Computed values

HSE06 run on iron(II) niobate (C2/m, No. 12), (010) facet, 7.5 Å slab finished: valence band maximum below the vacuum level = 5.5 eV
r²SCAN+D3(BJ)-ATM run on ScIn4N5 (Cm, No. 8), (010) facet, 5.3 Å slab finished: valence band maximum below the vacuum level = 4.8 eV
LDA run on AsP5, neutral antisite phosphorus on the arsenic sublattice (P_As) in a sheet, 30-atom simulation cell (remark: doubtful) finished: valence band maximum below the vacuum level = 5.3 eV
PBEsol+D3(BJ) run on zinc telluride (R-3m, No. 166), sheet, 3L finished: valence band maximum below the vacuum level = 5.1 eV [experimental value: ZnTe (F-43m): ionisation energy = 5.79 eV]
PBEsol run on Cs2FeF6 (P-3m1), (11-20) surface, 6.1 Å film finished: valence band maximum below the vacuum level = 5.3 eV
r²SCAN+rVV10 run on BaGeOsO6 (P312, No. 149), (11-20) facet, 10.3 Å slab finished: valence band maximum below the vacuum level = 5.6 eV
HISS run on Al4NP3 (R3m, No. 160), (11-20) facet, 9.2 Å slab finished: valence band maximum below the vacuum level = 6.3 eV
HSE12 run on KFeAgF6 (C2, No. 5), (100) facet, 11.8 Å slab finished: valence band maximum below the vacuum level = 9.3 eV